First-principles data

Within HSE06, Ta at the Hf position neighboring Sr at the Hf position in monoclinic HfO2 [#14] (charge -2, spin 1/2, about C1 symmetry, nucleus: Hf with 7 O at 2.04 to 2.25 Å, 3.54 Å from the atom with the most spin) is found to have a net unpaired spin inside the atomic Voronoi polyhedron of 0.003 electrons and a d contribution to the site's PAW-sphere spin magnetisation of 0.003 electrons.

Within DD-PBE0 on HSE06 geometries, Cr at the Si position in 3C-CSi (3C polytype, charge 0, spin 1, about Td symmetry, nucleus: Cr with 4 C at 1.95 Å, part of the defect and with the most spin) is found to have a net unpaired spin inside the atomic Voronoi polyhedron of 2.104 electrons.

C on O's site next to C on O's site in HfZrO4 [Pc] (polar orthorhombic phase, Hf and Zr in alternate (001) planes, charge -1, spin 1/2, on the O site with 2 Hf and 2 Zr at a mean 2.19 Å and the O site with 2 Hf and 2 Zr at a mean 2.19 Å, about C1 symmetry, nucleus: Hf with 6 O at 2.04 to 2.42 Å and 1 C at 2.56 Å, 2.56 Å from the atom with the most spin) was studied in HSE06 (remark: this charge is never the stable one), where its net unpaired spin inside the atomic Voronoi polyhedron equals 0.056 electrons, its PAW-sphere s spin population of the atom equals 0.001 electrons, its l = 1 component of the spin population in the atom's PAW sphere equals 0.004 electrons and its d contribution to the site's PAW-sphere spin magnetisation equals 0.039 electrons.